Formula  Symmetry  System  Method  Remark  Result
NiAs-type NbS  P63/mmc  -  r2SCAN  has imaginary modes; without LO-TO splitting  top zone-centre optical mode 379 cm^-1
InAuTi  F-43m, cubic  -  r2SCAN  -  most intense Raman peak 198 cm^-1; percentage of the total Raman spectral area in the strongest line 84; scattering efficiency of the strongest Raman line 28000 ×10⁻⁹ per cm per sr; differential Raman cross section per unit volume summed over all lines 33000 ×10⁻⁹ per cm per sr; average electronic permittivity εel 24.73
antiperovskite BiMg3N  -  holes  HSE06 with spin–orbit coupling  -  thermopower at 600 K for a doping level of 1e+18 cm⁻³ 477 μV K⁻¹; thermopower at 600 K for a doping level of 1e+19 cm⁻³ 283 μV K⁻¹; thermopower at 600 K for a doping level of 1e+20 cm⁻³ 118 μV K⁻¹
Mg2SiO4  P-3m1, trigonal  electrons  HSE06 with spin–orbit coupling  -  thermopower at 600 K for a doping level of 1e+18 cm⁻³ -470 μV K⁻¹; thermopower at 600 K for a doping level of 1e+19 cm⁻³ -276 μV K⁻¹; thermopower at 600 K for a doping level of 1e+20 cm⁻³ -108 μV K⁻¹